Computed values

DFT (LDA) predicts that orthorhombic ordered Zr₀.₅Ti₀.₅TaSi₂ (Pmm2, orthorhombic) (remark: doubtful: it includes the strain energy of another functional's geometry) has a heat of formation of -0.45 eV atom⁻¹. SCAN gives rhombohedral Sc₄Al₃N₇ (R3̄m, rhombohedral) (R3̄m-ordered, unlike-pair fraction 29%) (remark: doubtful: it includes the strain energy of another functional's geometry) a heat of formation of -1.84 eV atom⁻¹.